crystal & case & theory & remark & result \\
\hline
Mo(110) surface, no adsorbates or surface termination groups & reaction HfCl4 → HfCl3* + Cl* (dissociative adsorption), 1.12 nm² surface cell & r²SCAN+rVV10 & this method missed its lab check on barriers & activation energy from the adsorbed state 0.04 eV; E$_{TS}$ relative to separated reactants -3.18 eV; reverse activation energy 0.00 eV \\
(2×1) Si$_{0.5}$Ge$_{0.5}$(100) with one hydrogen atom chemisorbed on each atom of the surface dimers & etch step (*Ge)2(*GeH)SiF + HF(g) → (*Ge)(*GeH)SiF2 + *GeH (HF breaking the Si-Ge back bond), Si site, starting coordination 1 F (1.61 Å) + 3 Ge (2.38, 2.39, 2.45 Å), rupture of the 2.39 Å bond, lateral cell area 1.22 nm² & HSE06-D3(BJ)//r²SCAN+rVV10 & r2SCAN+rVV10 missed its lab check on barriers; one random arrangement of the alloy & activation energy from the adsorbed state 1.63 eV; TS energy relative to isolated reactants 1.30 eV; reverse activation energy 1.93 eV \\